DFT results

When the gas-phase dissociative electron attachment e⁻ + Ta(NtBu)Br2 → TaBr2 + NtBu⁻ is calculated with PBE0-D3(BJ)//ωB97X-D3(BJ) (remark: not checked against measurements; a ground state's spin is unsure), the 0 K thermochemical threshold energy is 5.86 eV. When the gas-phase dissociative electron attachment e⁻ + GaH3(NHMe2) → GaH2(NHMe2) + H⁻ is calculated with r²SCAN-D4//ωB97X-D3(BJ) (remark: not checked against measurements), the 0 K thermochemical threshold energy is 2.77 eV. When the gas-phase dissociative electron attachment e⁻ + AsH(OMe) → AsH + OCH3⁻ is calculated with ωB97M-V//ωB97X-D3(BJ) (remark: not checked against measurements), the 0 K thermochemical threshold energy is 1.30 eV. When the gas-phase dissociative electron attachment e⁻ + AsH(NHMe)2 → AsH(NHMe)⁻ + NHMe is calculated with ωB97M-V//ωB97X-D3(BJ) (remark: not checked against measurements), the 0 K thermochemical threshold energy is 1.73 eV. When the gas-phase ion-pair formation e⁻ + Mg(tBu)Cl → Mg(tBu)⁺ + Cl⁻ + e⁻ is calculated with CCSD(T)//ωB97X-D3(BJ) (remark: not checked against measurements), the 0 K thermochemical threshold energy is 7.46 eV. We ran r²SCAN-D4//ωB97X-D3(BJ) on the gas-phase dissociative ionization e⁻ + PH2(OSiMe3) → PH(OSiMe3) + H⁺ + 2 e⁻ (remark: not checked against measurements) and found that its 0 K thermochemical threshold energy is 16.71 eV. When the gas-phase dissociative ionization e⁻ + OPh → Ph + O⁺ + 2 e⁻ (parent molecule: phenoxyl radical) is calculated with ωB97M-V//ωB97X-D3(BJ) (remark: not checked against measurements; unsure, as CCSD(T) disagrees), the 0 K thermochemical threshold energy is 19.29 eV. When the gas-phase dissociative ionization e⁻ + NEtMe → CH3CH2NCH2⁺ + H + 2 e⁻ (parent molecule: ethylmethylaminyl radical) is calculated with PBE0-D3(BJ)//ωB97X-D3(BJ) (remark: not checked against measurements), the 0 K thermochemical threshold energy is 10.24 eV. We ran B2GP-PLYP-D3(BJ)//ωB97X-D3(BJ) on the reaction MoO2HCl(g) + e⁻ → MoO2H⁺(g, rearranged) + Cl⁻(g) + e⁻ (remark: not checked against measurements) and found that its 0 K thermochemical threshold energy is 9.31 eV. We ran B2GP-PLYP-D3(BJ)//ωB97X-D3(BJ) on the reaction SiBr2(g) + e⁻ → SiBr(g) + Br⁻(g) (remark: not checked against measurements) and found that its 0 K thermochemical threshold energy is 0.42 eV. We ran CCSD(T)//ωB97X-D3(BJ) on the gas-phase ion-pair formation e⁻ + InCl3(PH3) → InCl3⁻ + PH3⁺ + e⁻ (remark: not checked against measurements) and found that its 0 K thermochemical threshold energy is 8.10 eV. We ran ωB97M-V//ωB97X-D3(BJ) on the gas-phase dissociative ionization e⁻ + IrCp(cod) → IrCp + cod⁺ + 2 e⁻ (cod: 1,5-cyclooctadiene) (remark: not checked against measurements) and found that its 0 K thermochemical threshold energy is 13.68 eV. When the gas-phase dissociative electron attachment e⁻ + Ge(GeH3)Cl3 → Ge(GeH3)Cl2 + Cl⁻ is calculated with B2GP-PLYP-D3(BJ)//ωB97X-D3(BJ) (remark: not checked against measurements), the 0 K thermochemical threshold energy is 0.33 eV. When the gas-phase dissociative electron attachment e⁻ + CuCp(py) → CuCp⁻ + pyridine (py: pyridine) is calculated with ωB97M-V//ωB97X-D3(BJ) (remark: not checked against measurements; a structure keeps a stray imaginary mode), the 0 K thermochemical threshold energy is 0.80 eV. We ran r²SCAN-D4//ωB97X-D3(BJ) on dissociative electron ionisation of an isolated Ti(O)H2 molecule giving neutral Ti(O)H, H⁺ and 2 outgoing electrons (remark: not checked against measurements) and found that its 0 K thermochemical threshold energy is 16.35 eV. When the reaction WO2(OH)(g) + e⁻ → WO2(g) + OH⁻(g) is calculated with PBE0-D3(BJ)//ωB97X-D3(BJ) (remark: not checked against measurements), the 0 K thermochemical threshold energy is 3.70 eV. When the gas-phase dissociative electron attachment e⁻ + AlMe(SiMe3) → AlMe + SiMe3⁻ is calculated with PBE0-D3(BJ)//ωB97X-D3(BJ) (remark: not checked against measurements), the 0 K thermochemical threshold energy is 0.82 eV. When electron-impact cracking of HfOF gas to HfF⁺ + O + 2e⁻ is calculated with PBE0-D3(BJ)//ωB97X-D3(BJ) (remark: not checked against measurements), the 0 K thermochemical threshold energy is 14.41 eV. When the dipolar dissociation (DD) channel e⁻ + CoH2 → H⁻ + [CoH]⁺ + e⁻ (gas phase) is calculated with B2GP-PLYP-D3(BJ)//ωB97X-D3(BJ) (remark: not checked against measurements), the 0 K thermochemical threshold energy is 9.84 eV. When the reaction C2F5CH2OH(g) + e⁻ → C2F5(g) + CH2OH⁺(g) + 2e⁻ (parent molecule: 2,2,3,3,3-pentafluoro-1-propanol) is calculated with B2GP-PLYP-D3(BJ)//ωB97X-D3(BJ) (remark: this method's mean absolute error is over its lab check's limit), the 0 K thermochemical threshold energy is 11.34 eV. We ran r²SCAN-D4//ωB97X-D3(BJ) on the gas-phase dissociative electron attachment e⁻ + SiBr(NMe2)2 → SiBr(NMe2) + NMe2⁻ (remark: not checked against measurements) and found that its 0 K thermochemical threshold energy is 1.58 eV. When the gas-phase ion-pair formation e⁻ + BMe(NEtMe) → BMe⁺ + NEtMe⁻ + e⁻ is calculated with r²SCAN-D4//ωB97X-D3(BJ) (remark: not checked against measurements), the 0 K thermochemical threshold energy is 12.15 eV. When the gas-phase dissociative ionization e⁻ + GeMe(CF3) → Ge(CF3)⁺ (rearranged) + CH3 + 2 e⁻ is calculated with ωB97M-V//ωB97X-D3(BJ) (remark: not checked against measurements), the 0 K thermochemical threshold energy is 10.02 eV. When the dipolar dissociation (DD) channel e⁻ + GeHF2Cl → H⁻ + [GeF2Cl]⁺ + e⁻ (gas phase) is calculated with ωB97M-V//ωB97X-D3(BJ) (remark: not checked against measurements), the 0 K thermochemical threshold energy is 12.11 eV. We ran B2GP-PLYP-D3(BJ)//ωB97X-D3(BJ) on electron-impact cracking of RhOI gas to RhO⁺ + I + 2e⁻ (remark: not checked against measurements) and found that its 0 K thermochemical threshold energy is 11.09 eV. We ran CCSD(T)//ωB97X-D3(BJ) on the reaction IrCl(PF3)(g) + e⁻ → IrCl(g) + PF3⁺(g) + 2e⁻ (remark: not checked against measurements) and found that its 0 K thermochemical threshold energy is 13.77 eV. When dissociative electron ionisation of an isolated PbOF molecule giving neutral PbO, F⁺ and 2 outgoing electrons is calculated with r²SCAN-D4//ωB97X-D3(BJ) (remark: not checked against measurements), the 0 K thermochemical threshold energy is 20.50 eV. When the gas-phase dissociative ionization e⁻ + SnMe(NMe2)3 → SnMe(NMe2)2⁺ + NMe2 + 2 e⁻ is calculated with ωB97M-V//ωB97X-D3(BJ) (remark: not checked against measurements), the 0 K thermochemical threshold energy is 8.61 eV. When the gas-phase dissociative electron attachment e⁻ + CF3SO3H → CF2SO2OH⁻ + F (parent molecule: trifluoromethanesulfonic acid) is calculated with PBE0-D3(BJ)//ωB97X-D3(BJ) (remark: not checked against measurements), the 0 K thermochemical threshold energy is 2.71 eV. We ran r²SCAN-D4//ωB97X-D3(BJ) on the gas-phase DEA channel Co(CO)(NO)(OH2) + e⁻ → Co(CO)(OH2)⁻ + NO (remark: not checked against measurements; a ground state's spin is unsure) and found that its 0 K thermochemical threshold energy is 1.77 eV. When the dipolar dissociation (DD) channel e⁻ + HfI4 → I⁻ + [HfI3]⁺ + e⁻ (gas phase) is calculated with PBE0-D3(BJ)//ωB97X-D3(BJ) (remark: not checked against measurements), the 0 K thermochemical threshold energy is 8.02 eV. When the gas-phase ion-pair formation e⁻ + Ni(OMe) → Ni⁺ + OCH3⁻ + e⁻ is calculated with ωB97M-V//ωB97X-D3(BJ) (remark: not checked against measurements; the double hybrid and the other functionals disagree), the 0 K thermochemical threshold energy is 8.82 eV.